{"formula": "model native CuO_x surface (Cu2O(100), 5.6 bridge-bonded OH per nm²) relative to an amorphous SiO2 surface (4.1 OH per nm²)", "case": "initial uptake of MoCl5 after the inhibitor trimethoxy(propyl)silane (100 Pa; a full layer wherever it stays), precursor at 10 Pa", "xc": "transition-state theory on r2SCAN+rVV10 (no better than guessing on published processes)", "remark": "this method missed its lab check on sticking probabilities; first steps on ideal surfaces, not a film's selectivity; one patch of a glass that a learned potential made; the slab has a lower form; this approach missed its lab check on selectivity; uptake on SiO2 may be too low; uptake on oxidised Cu may be too high", "log₁₀ of the uptake-rate ratio of oxidized Cu to SiO2 at 250 °C": 1.0, "log₁₀ of the uptake-rate ratio of oxidized Cu to SiO2 at 400 °C": 1.8, "log₁₀ of the uptake-rate ratio of oxidized Cu to SiO2 at 550 °C": 2.2}